{"formula": "TiIrO4", "sg": "P2_1/c, #14", "case": "-1% uniaxial strain along [001]", "xc": "DFT-PBEsol", "volume per atom [A^3/atom]": 10.5}
{"formula": "Pd5IrGeSi2", "sg": "Amm2", "case": "+3% biaxial strain in the (010) plane", "xc": "DFT-PBE", "volume per atom [A^3/atom]": 15.2}
{"formula": "Fe2Mn", "sg": "I4/mmm", "case": "-3% uniaxial strain along [110]", "xc": "DFT-PBEsol", "remark": "doubtful", "volume per atom [A^3/atom]": 10.4}
{"formula": "Ba3HfZr2O9", "sg": "P4/mmm, #123", "xc": "DFT-PBEsol", "volume per atom [A^3/atom]": 14.5}